Computed values

DFT-r2SCAN run on RhSi (space group Pnma, No. 62), Ni solute, rich limits set by the pure elements or spontaneous vacancies, ignoring other compounds (remark: this method missed its lab check) finished: equilibrium activation energy of diffusion by Rh vacancies, from its most stable site (Rh-rich) = 5.60 eV, equilibrium activation energy of diffusion by Si vacancies, from its most stable site (Rh-rich) = 1.91 eV, equilibrium activation energy of diffusion by Rh vacancies, from its most stable site (Si-rich) = 3.91 eV, equilibrium activation energy of diffusion by Si vacancies, from its most stable site (Si-rich) = 6.98 eV